First-principles data

Task: estimate the rev-vdW-DF2 result for Sc2Ge2Sb2Te3Se5 (Pm) (remark: doubtful).
Answer: density of states within about 0.4 eV of the Fermi level 0.127 states/eV per atom

Q: What does PBE give for Mo substituting for Nb in LuNbSe4 (P-6m2) (under -1% of biaxial strain in the (0001) plane, 1 in 4) (remark: doubtful)?
A: The density of states within about 0.4 eV of the Fermi level is 0.726 states/eV per atom.

Task: estimate the r2SCAN+rVV10 result for a neutral Ir vacancy in SrIrO3 (Cmcm) (30-atom supercell).
Answer: density of states within about 0.4 eV of the Fermi level 0.659 states/eV per atom

Task: estimate the r2SCAN+D3(BJ) result for Lu replacing Ag in Heusler LiAg2In (Fm-3m) (1-in-16 replacement).
Answer: density of states within about 0.4 eV of the Fermi level 0.325 states/eV per atom

Q: What does r²SCAN give for Au2PbP2 (Cmcm)?
A: The density of states within about 0.4 eV of the Fermi level is 0.309 states/eV per atom.

Task: estimate the PW91 result for Hf4AgZnAl2Ga4 (P-1).
Answer: density of states within about 0.4 eV of the Fermi level 0.517 states/eV per atom

Q: What does PBEsol give for Ga replacing Ni in Fe2CoNi2 (I4/mmm) (1-in-10 replacement)?
A: The density of states within about 0.4 eV of the Fermi level is 1.107 states/eV per atom, the spin polarisation near the Fermi level is -23.25 %, the net spin moment of the cell is 35.88 μB and the largest spin moment on one atom is 2.443 μB.

Q: What does LDA give for Ta2NbIr (Fm-3m)?
A: The density of states within about 0.4 eV of the Fermi level is 0.554 states/eV per atom.

Q: What does SCAN give for S replacing P in MoP (P63/mmc) (25% S substitution)?
A: The density of states within about 0.4 eV of the Fermi level is 0.407 states/eV per atom.

Task: estimate the TPSS result for Ti2MoCN2 (P-6m2).
Answer: density of states within about 0.4 eV of the Fermi level 0.560 states/eV per atom

Q: What does PBE+D3(BJ) give for neutral Ti on the Hf site in HfTiSe4 (P-3m1) (24-atom supercell)?
A: The density of states within about 0.4 eV of the Fermi level is 0.261 states/eV per atom.

Q: What does PBEsol give for Hf4Nb2C3N3 (Pm)?
A: The density of states within about 0.4 eV of the Fermi level is 0.262 states/eV per atom.